{"compound": "3C-SiC", "space_group": "F-43m", "system": "Se-for-C substitution (SeC), 1 × 10²⁰ cm⁻³ defects in the +1 charge state, 1 unpaired electron each, excluding scattering by free carriers", "method": "PBEsol (partly with r2SCAN force constants) + T-matrix and Boltzmann transport", "remark": "the same calculation in r2SCAN missed its lab check on dopants that give free carriers; the defect's scattering is probably a little low; leaves out scattering by the defect's spin or reorientation; may not be converged in the phonon mesh", "κ_lat at 300 K with the defect modeled as a pure force-constant perturbation [W/(m K)]": 315}